Calculated properties

orthorhombic CuNb2O6 / r2SCAN+U / bulk modulus 142 GPa
HfTiN (Pmn2_1, No. 31), (011) surface plane / r2SCAN meta-GGA / surface energy 2.4 J/m²
ordered Mg0.5Zn0.5S (P-4m2, No. 115) / r2SCAN with independent particles and HSE06's gap, at long wavelengths / long-wave birefringence by independent particles 0.013 / long-wave refractive index by independent particles 2.12
strontium fluorapatite (Sr5(PO4)3F) / HSE06 hybrid DFT / calculated band gap 7.1 eV
Rb2HgSnTe4 (I-42m, No. 121) / r2SCAN meta-GGA / lattice thermal conductivity in its best direction at 300 K by the Boltzmann equation in r2SCAN 0.84 W/(m K)
GaAlO3 (Pna2_1, No. 33) / HSE06 hybrid DFT / lattice thermal conductivity in its best direction at 300 K by the Boltzmann equation in HSE06 4.52 W/(m K)
PrZrIr (P4/nmm) / r2SCAN meta-GGA / volume 25 Å³ per atom
ZnIn2GeN4 (Pmn2_1, No. 31) / r2SCAN meta-GGA / volume 13 Å³ per atom